DFT results

hexagonal Ta2SC (P63/mmc, No. 194)
functional: DFT-PBEsol
volume: 13.3 Å³ per atom

SrReF6 (R-3m)
functional: DFT (r2SCAN)
net moment: 0.38 μB per atom

monoclinic ordered In0.5Ga0.5Cl3 (C2, No. 5)
functional: r2SCAN+D3(BJ)
energy of formation: -1.38 eV per atom

cubic molybdenum aluminum fluoride (MoAlF6) (Fm-3m, No. 225)
functional: rMGGAC
largest spin moment on one atom: 2.631 μB

Ni3Sn-type InNi3
functional: MS-B86bl
density of states within about 0.2 eV of the Fermi level: 0.788 states/eV per atom
spin polarisation near the Fermi level: -56.90 %
largest spin moment on one atom: 0.310 μB

triclinic CH3F2NOS (P-1, No. 2)
functional: HSE06+BSE
binding energy of the lowest direct exciton: 3.078 eV
energy of the lowest bright exciton: 5.319 eV
refractive index at 589 nm with excitons: 1.606

Ni5Co2Sn (I4/mmm), at 2.5 GPa
functional: MACE-MPA-0 (machine-learned potential)
volume: 11.8 Å³ per atom

WMoAuAl5 (Pmm2)
functional: DFT (r2SCAN)
elastic Debye temperature: 462.1 K